First-principles data

With ωB97M-V/C-PCM//B3LYP-D4, we obtain for the reaction of the OH⁻ anion with Sn(OH)3–OSn(OH)3 (model compound for SnO2) that cleaves the Sn–O linkage in water (extra explicit H2O: 6, etchant: 1 mol/L, reaction type: hydrolysis) (remark: this method missed its lab check; the change with temperature is unreliable; rough, as its top isn't a saddle; the metal has fewer neighbors than in many solids, so may react far more easily than its film; the metal may hold too few waters; ωB97M-V's barriers on metals are below measured ones; forms with a further bridge, which can be much lower, were left out) a log10 k (Eyring, per bond, k in s⁻¹, 80 °C, 1 M etchant) of 6.9.

Calculations on the Si–N scission reaction between F⁻ and a water-solvated silicon nitride cluster (Si(OH)3-NHSiH3) (1 further explicit water, etchant at 1 mol/L, associative path) with DLPNO-CCSD(T)/CBS//B3LYP-D4 plus ωB97M-V/SMD solvation (remark: this method missed its lab check; the change with temperature is unreliable; with so few waters the separated reactants lie too high, so the etchant seems too reactive; ωB97M-V's Si-N barriers are far below those from measured etch rates) yield a log10 k (Eyring, per bond, k in s⁻¹, 80 °C, 1 M etchant) of 5.4.

With LC-ωPBE-D3(BJ)/SMD//B3LYP-D4, we obtain for the wet-etch step in which H3PO4 in water breaks the Si-O bond of the SiO2 cluster model Si(OH)3-OSiH3 (explicit solvation by 3 further H2O, 1 mol dm⁻³ etchant, by an associative mechanism) (remark: this method missed its lab check; the change with temperature is unreliable) a log10 k (Eyring, per bond, k in s⁻¹, 80 °C, 1 M etchant) of 0.7 and a log10 k (Eyring, per bond, k in s⁻¹, 160 °C, 1 M etchant) of 1.0.

With LC-ωPBE-D3(BJ)/SMD//B3LYP-D4, we obtain for the aqueous cleavage of the Si-O bond of Si(OSi(OH)3)(OH)2-OSi(OH)3 (a cluster model of SiO2) by H3PO4 (explicit solvation by 3 further H2O, 1 mol dm⁻³ etchant, by an associative mechanism) (remark: this method missed its lab check; the change with temperature is unreliable) a log10 k (Eyring, per bond, k in s⁻¹, 80 °C, 1 M etchant) of 1.9 and a log10 k (Eyring, per bond, k in s⁻¹, 160 °C, 1 M etchant) of 1.7.

Calculations on H3PO4-induced Ge–O bond rupture in the germanium model cluster Ge(GeH3)3–OH in aqueous media (explicit solvation by 3 further H2O, 1 mol dm⁻³ etchant, by an associative mechanism) with ωB97M-V/C-PCM//B3LYP-D4 (remark: this method missed its lab check; the change with temperature is unreliable; rough, as its top isn't a saddle) yield a log10 k (Eyring, per bond, k in s⁻¹, 80 °C, 1 M etchant) of 0.9 and a log10 k (Eyring, per bond, k in s⁻¹, 160 °C, 1 M etchant) of 1.3.

With LC-ωPBE-D3(BJ)/SMD//B3LYP-D4, we obtain for HF2⁻-mediated Si–O bond scission in aqueous Si(CH3)3-OSi(OH)3 (a molecular model of a silylated oxide or low-dielectric-constant film) (explicit solvation by 3 further H2O, 1 mol dm⁻³ etchant, by an associative mechanism) (remark: this method missed its lab check; the change with temperature is unreliable) a log10 k (Eyring, per bond, k in s⁻¹, 80 °C, 1 M etchant) of -2.8.

With LC-ωPBE-D3(BJ)/SMD//B3LYP-D4, we obtain for neutral aqueous hydrolysis of Si(CH2SiH3)(OH)2–NHSiH3 (a cluster mimicking SiCN) at the Si–N bond (direct pathway with no adduct intermediate, in pure water, 3 extra water molecules treated explicitly) (remark: this method missed its lab check; the change with temperature is unreliable; ωB97M-V's Si-N barriers are far below those from measured etch rates) a log10(k_Eyring/s⁻¹) per bond at 80 °C in pure water of -2.7 and a log10(k_Eyring/s⁻¹) per bond at 160 °C in pure water of -1.5.

Calculations on the cleavage of the Si-N bond in Si(NHSiH3)2(OH)-NHSiH3 (Si3N4 cluster model) by aqueous HF in the presence of H3PO4 (microsolvated by 3 additional H2O, c(preassociated etchant) = 1 mol/L, associative path) with ωB97M-V/C-PCM//B3LYP-D4 (remark: this method missed its lab check; the change with temperature is unreliable; another path, with a much lower barrier, may be taken instead; ωB97M-V's Si-N barriers are far below those from measured etch rates) yield a base-10 logarithm of the per-bond Eyring rate in s⁻¹ at 80 °C and a pre-associated etchant concentration of 1 mol L⁻¹ of 1.4 and a base-10 logarithm of the per-bond Eyring rate in s⁻¹ at 160 °C and a pre-associated etchant concentration of 1 mol L⁻¹ of 2.8.